crystal & case & functional & nuclear quadrupole coupling constant (NQCC) of gallium-69 [MHz] & atomic spin population (Voronoi partitioning) [electrons] \\
\hline
α-GaN & As$_\text{N}$–Mn$_\text{Ga}$ center, charge +2, spin 1, about C3v symmetry, nucleus: Ga with 3 N at 1.92 Å and 1 As at 2.32 Å, 3.8 Å from the atom with the most spin, mean of 3 alike & PBEsol on HSE06 geometries & 23.6 & 0.012 \\